DFT results

Compound & Symmetry & Theory & Mean density of states in a window of roughly ±0.2 eV centred on E$_{F}$ [states/eV per atom] & Fermi velocity averaged over the Fermi surface [10⁵ m/s] \\
\hline
NaTe$_{2}$Tl & R$\bar{3}$m, #166 & BEEF-vdW & 0.624 & 3.028 \\